Simulation summary

## H interstitial defect in amorphous In2O3, realization no. 4 of the 180-atom cell
r2SCAN + transition-state theory results
remark: a learned potential made the glass; the activation energy is too high, to judge by measurements
activation energy for defect diffusion (charge +1, 100–400 °C): 1.28 eV
base-10 logarithm of the diffusivity prefactor D0 in cm²/s in the +1 charge state, 100–400 °C: -1.1

## lutetium and tantalum co-doped Hf0.5Zr0.5O2, monoclinic P21/c polymorph, 3.12% and 3.12% of cation sites respectively, stress-free, Hf15Zr15LuTaO64 SQS supercell, one configuration
HSE results
remark: not checked against measurements
mean optical dielectric constant: 4.39